Computed values

## CsSnP3 (R-3m)
vdW-DF-cx results
volumetric mass density: 3.74 g/cc
energy above the lowest-energy combination of other phases: 30 meV/atom

## KSiTe2 (Fmm2)
r2SCAN results
shear modulus G: 7 GPa
tensile modulus: 16 GPa

## ruthenia (P42/mnm)
r2SCAN results
shear modulus G: 109 GPa
tensile modulus: 288 GPa

## Ca2I3SbSr (P4/mmm)
r2SCAN results
magnetic moment: 0.0 μB per atom

## ReW (C2/m)
r2SCAN results
enthalpy of formation: 0.1 eV/atom

## Dy2O2Se(01-11) surface (P-3m1)
r2SCAN results
γ_surf: 0.7 J m-2

## C37W35 (P-6m2), H at an interstitial site
r2SCAN results
binding energy (BE) of one additional H atom: -0.03 eV
relaxation volume Ω_rel of an interstitial hydrogen atom: 1.5 Å³
H-induced change in net cell magnetic moment (one atom added): 0.00 μB

## silicon oxide phosphate(10-14) surface (R-3)
r2SCAN+rVV10 results
remark: perhaps lowered by a distortion
γ_surf: 1.6 J m-2